formula, symmetry, functional, result
TeClF5, P1, r2SCAN+rVV10, electron effective mass m* 1.16 mₑ
rhenium boride (Re2B), I4/mcm, GGA-PBE, ΔE_f -0.17 eV atom⁻¹